initially adsorbate-free p(2×2) asymmetric-dimer Si(100) slab with F added at an areal density of 13.5 nm⁻², one impact of a neutral 50 eV Ar atom, along the surface normal, aiming point 0.1 Å from the uppermost Si atom, trajectory missing F 0.8 Å above the top by 1.30 Å and F 0.6 Å above the top by 1.50 Å, 0 K slab, depth d > 0 below the host's highest atom, d < 0 above it by r2SCAN molecular dynamics (remark: one trajectory, not a mean) -> instantaneous separation r between the projectile and its nearest neighbour at 0.8 fs 3.23 Å, instantaneous separation r between the projectile and its nearest neighbour at 5 fs 2.65 Å, instantaneous separation r between the projectile and its nearest neighbour at 9.2 fs 2.12 Å, instantaneous separation r between the projectile and its nearest neighbour at 13.6 fs 1.73 Å, instantaneous separation r between the projectile and its nearest neighbour at 19 fs 1.36 Å, instantaneous separation r between the projectile and its nearest neighbour at 20.2 fs 1.40 Å
bare Mo(110) slab, C atom (bonded to 3 H and Si; one of 4 alike) of intact adsorbed SiMe3(NHSiMe3), adsorbate coverage of 0.89 per nm² by r2SCAN ΔSCF on r2SCAN+rVV10 geometries (remark: not checked against measurements; the hole is probably overscreened in this small cell; a charge-transfer final state, so the main line may lie higher) -> core-level C 1s binding-energy shift (relative to C bonded to 3 H and Si in gaseous SiMe3(NHSiMe3), a mean over 4 such atoms, after adding the adsorbate-free surface's work function) 0.15 eV, final-state (screening) part of the C 1s shift (relative to C bonded to 3 H and Si in gaseous SiMe3(NHSiMe3), a mean over 4 such atoms, after adding the adsorbate-free surface's work function) -1.43 eV
aqueous oxidation of the Ge-Ge bond of Ge(OGeH3)3-GeH3 (a cluster model of germanium under its native oxide) by HO2⁻, stepwise oxidative pathway, 1 M etchant, 3 added explicit waters by ωB97M-V/SMD//B3LYP-D4 (remark: this method missed its lab check) -> ΔG(separated reactants → reactant complex) at 25 °C 14.7 kJ/mol, ΔG‡(TS1) vs. separated reactants (Ge–O formation, 25 °C) 23.0 kJ/mol, ΔG of the adduct intermediate with respect to the separate reactants at 25 °C 5.9 kJ/mol, product-complex free energy at 25 °C, referenced to the free reactants -358.5 kJ/mol
a-In-Ga-O (cation ratio In:Ga = 1:5), O atom (bonded to 3 Ga; 2.71 Å from the defect) at an O vacancy holding one H (charge +1; as H on metal; the missing O was bonded to 1 In and 2 Ga; nearest metals Ga at 1.6 Å, Ga at 2.0 Å, In at 2.5 Å, Ga at 3.3 Å and Ga at 3.6 Å) by r²SCAN (remark: such values missed their lab check; a learned potential made the glass) -> ¹⁷O quadrupolar coupling constant C_Q 4.38 MHz, EFG asymmetry parameter η 0.09
CO2* → CO* + O* on Al-terminated RuAl(100) with 11.2 CO nm⁻² preadsorbed, supercell area of 1.07 nm² by rev-vdW-DF2 (remark: this method missed its lab check on clean surfaces' barriers; an adsorbed state may be short-lived; the layer rearranges into a higher form than its reference, and a lower one may exist) -> forward activation barrier from the adsorbed reactant 0.96 eV
Sn-alloyed polar Pca2₁ ZrO2 with Sn on 6.25% of cation sites, film constrained in plane to the (001) net of the polar phase, biaxially strained by 0%, own lowest-energy orientation, alloy modeled by one Zr30Sn2O64 SQS by DFT-LDA (remark: not checked against measurements) -> energy relative to the polar o-phase (Pca2_1) film 0.0 meV per formula unit
gas-phase abstraction Ru(chd)(CO)3 + O → Ru(cyclo[CH2CHCHCHCHCH])(CO)3 + OH, chd: 1,3-cyclohexadiene by ωB97X-D3(BJ) -> Hirshfeld atomic charge of ruthenium in product 1 0.27 e, length of the newly formed O–H bond in the second product 0.98 Å, Mayer bond order between the newly bonded O and H atoms in the second product 0.99, q_Hirshfeld(O) in product 2 -0.17 e
Si–O bond cleavage of Si(OH)3–OSi(CH3)3 by H3PO4 in aqueous solution (cluster model of a silylated oxide or low-k dielectric film), associative pathway, 3 additional explicit waters, etchant concentration 1 mol/L by LC-ωPBE-D3(BJ)/SMD//B3LYP-D4 (remark: this method missed its lab check) -> free energy of the H-transfer transition state TS4 relative to the isolated reactants at 25 °C 72.9 kJ/mol, ΔG_IM4 relative to the sum of the isolated reactants (adduct, T = 25 °C) 73.5 kJ/mol, product-complex free energy at 25 °C, referenced to the free reactants 27.3 kJ/mol
gaseous AlMe2(NC4H8), name: dimethyl(pyrrolidino)aluminium by B2GP-PLYP-D3(BJ)//ωB97X-D3(BJ) -> vertical IE 8.07 eV
vacancy-compensated Zn-doped Pca2₁ Hf0.5Zr0.5O2, Zn on 3.12% of cation sites and vacancies on 1.56% of O sites, Zr16Hf15ZnO63 SQS (one configuration), (111) film strained biaxially by 0%, collective polarization reversal, o-t-o path by r2SCAN+rVV10 -> average volume per cation in the transition-state structure 33.45 Å^3, calculated band-gap energy (at the transition state) 4.32 eV
bare rhodium (111) substrate, band of the N-H stretch of NH bonded to N and two Rh (one mode per cell) at the reacting site after the step N2H4 → NHNH2* + H* (N2H4 dissociates at a bond to H), 1.0 nm² surface cell by rev-vdW-DF2 (remark: the product may have lower forms) -> d_avg of the bonds involved in the stretching mode 1.029 Å
formation of adsorbed Cp and SiI3 from adsorbed cyclo[CH(SiI3)CHCHCHCH] on silicon-terminated hexagonal MoSi2(10-11) by harmonic transition-state theory on optB88-vdW//rev-vdW-DF2 (remark: the same calculation in rev-vdW-DF2 missed its lab check on barriers) -> decadic logarithm of the forward rate coefficient in s⁻¹ at 200 °C 1.8, decadic logarithm of the forward rate coefficient in s⁻¹ at 300 °C 3.9, decadic logarithm of the forward rate coefficient in s⁻¹ at 400 °C 5.4, log10 of the reaction probability per incident gas molecule at 300 °C -1.4
Be_Ni in a-Ni55W45, averaged over sites by RPBE on r2SCAN geometries (remark: the same calculation in r2SCAN missed its lab check; a learned potential made the glass; only 2 sites gave a value; sites were chosen for an easy hop of the host's atom) -> ΔQ relative to Ni self-diffusion (ΔEm − Eb, vacancy mechanism, Eb > 0 for attraction) 0.04 eV
hexagonal osmium [P63/mmc], substitutional yttrium atom (Y_Os) by PBEsol on r2SCAN geometries (remark: not checked against measurements) -> heat of solution of Y from bulk yttrium 2.11 eV
gas-phase ligand exchange Ti(CH3)Cl3 + Al(N(CH3)2)3 → Ti(N(CH3)2)Cl3 + Al(N(CH3)2)2(CH3) by ωB97M-V//ωB97X-D3(BJ) (remark: not checked against measurements) -> molar reaction enthalpy ΔrH at T = 298 K -42.0 kJ/mol, reaction free energy ΔG at 100 °C and 1 bar -50.8 kJ/mol, reaction free energy ΔG at 200 °C and 1 bar -52.5 kJ/mol, reaction free energy ΔG at 300 °C and 1 bar -54.2 kJ/mol, reaction free energy ΔG at 400 °C and 1 bar -55.8 kJ/mol
amorphous oxide with a metal composition of In:Ga:Zn = 1:3:2, Ga atom (bonded to 4 O; 3.56 Å from the defect) at interstitial H (charge +1; as a hydroxyl; nearest metals Zn at 2.3 Å, In at 2.6 Å, Ga at 2.8 Å, Zn at 2.9 Å and Ga at 2.9 Å) by HSE06 on r2SCAN geometries (remark: such values missed their lab check; a learned potential made the glass; includes a lasting rearrangement of the glass) -> C_Q (e²qQ/h) of ⁷¹Ga 12.2 MHz
Ni2Al3 [P-3m1], free-standing 1.2 nm thick (11-20) film, 6 atomic layers by r²SCAN -> electronic density of states at the Fermi energy, N(EF) 0.331 states/(eV atom)
MFM capacitor at V = 0 (film: Pca21 ZrO2 (111), both electrodes: Ru (0001)), 6 cation planes thick, hcp Ru strained to fit the film, abrupt single-domain model, polarization counted from cubic fluorite, with 1 O removed for each outermost cation at its top interface, polarized toward the top interface by PBEsol on r2SCAN+rVV10 geometries (remark: not checked against measurements) -> electric field in the film perpendicular to the interfaces (positive in the polarisation direction) -1.8 MV/cm
R-3c α-Ga2O3 with 1.04% Cl_O (Cl concentration 6.5×10²⁰ cm⁻³), periodic neutral impurities, r2SCAN lattice of the undoped host, spin-orbit coupling neglected by r²SCAN (remark: the same calculation in HSE06 missed its lab check) -> calculated Eg(charged) − Eg(neutral) for the undoped host with as many extra electrons in jellium -0.009 eV, electron optical effective mass (undoped host, same electron concentration, jellium background) 0.373 mₑ, unscreened plasma energy Ep of the undoped host with an equal conduction-electron density on a uniform positive background 1.55 eV
F loss from adsorbed IrF6 to give IrF5* and F* on the Al/Ir termination of IrAl(110) after preadsorption of 3.9 C2H5/nm², supercell area of 1.02 nm² by optB88-vdW//rev-vdW-DF2 (remark: the same calculation in rev-vdW-DF2 missed its lab check on clean surfaces' barriers; the clean surface's value is doubtful) -> change in transition-state energy from the clean surface, with both energies relative to the gas -0.40 eV
a-Ga-Zn-O (cation ratio Ga:Zn = 1:2), O atom (bonded to 2 Ga and 1 Zn at 1.81 to 1.96 Å), pristine structure from quench run 3 by r2SCAN with semicore states (remark: such values missed their lab check; a learned potential made the glass) -> ¹⁷O quadrupolar coupling constant C_Q 5.79 MHz
Zr adatom on freestanding h-BN (monolayer) with a four-atom pore, made by removing one N and its three neighbours, with each of the 6 rim atoms capped by a single H, initial adsorption site, periodic layer of 74 atoms per supercell by HSE06+rVV10 on r2SCAN+rVV10 geometries -> highest occupied level relative to vacuum on the atom side -3.44 eV, E_LUMO − E_vac (atom side) -2.09 eV
MgZn7Se8 [F-43m], Zr on Zn's site, an ordered alloy, on the 4b site with 4 Se neighbours at a mean 2.47 Å by HSE -> d_min(Zr–Se), q = +2 2.55 Å, Zr off-site displacement, q = +2 0.04 Å, d_min(Zr–Se), q = +1 2.61 Å, Zr off-site displacement, q = +1 0.03 Å, d_min(Zr–Se), q = 0 2.65 Å, Zr off-site displacement, q = 0 0.00 Å
bare copper (110) substrate, band of the symmetric N-C stretch of CH3 bonded to N (one mode per cell) at the reacting site after the step SiMe3(NMe2) → SiMe3* + NMe2*, 1.1 nm² surface cell by rev-vdW-DF2 (remark: the product may have lower forms) -> d_avg of the bonds involved in the stretching mode 1.467 Å